When the (113) surface of Nd4Cu3Sb8 [P-42m, #111] is calculated with r2SCAN, the surface formation energy is 0.82 J m⁻².
When barium orthotitanate (Ba2TiO4) [P21/c, #14] is calculated with r2SCAN, the G is 32 GPa and the modulus of elasticity is 82 GPa.
When C15b LuMgNi4 is calculated with r2SCAN, the enthalpy of formation is -0.37 eV per atom.
We ran HSE06 on Lu2O2Te [Pnma] and found that its theoretical direct band gap is 2.70 eV and its theoretical band gap with SOC is 2.31 eV.
When Zr7Sn16TcO47F [Cm, #8] is calculated with PBE0, the enthalpy of formation is -2.15 eV per atom.
We ran r²SCAN+U (on a learned potential's structures, which DFT didn't relax again where its forces were small, with any size correction from that potential's own relaxations) on LiAlCr2V2O8 [Imm2, #44] (ion: O, by: vacancy, directions: 1) (remark: here with no correction for the supercell's size) and found that its O vacancy migration barrier along the lowest-energy path is 2.80 eV.
We ran r2SCAN on the (210) surface of B2 HfCo [Pm-3m] and found that its surface formation energy is 2.52 J m⁻².
When Ti3AgAu2Al3 [Cmcm] is calculated with r2SCAN, the enthalpy of formation is -0.22 eV per atom.
When Ba8Au9Bi9 [P63mc, #186] is calculated with r2SCAN, the V/N is 34.3 Å³/atom.
When the (100) surface of ScWC2 [Fd-3m, #227] (slab: large) is calculated with r2SCAN, the r2SCAN-calculated hydrogen adsorption energy ΔE_H is -0.50 eV.
We ran r2SCAN on V3Ag [P4/nmm, #129] and found that its enthalpy of formation is 0.07 eV per atom.
We ran r2SCAN on Sc8Hf2N9 [P-1, #2] and found that its G is 153 GPa and its modulus of elasticity is 366 GPa.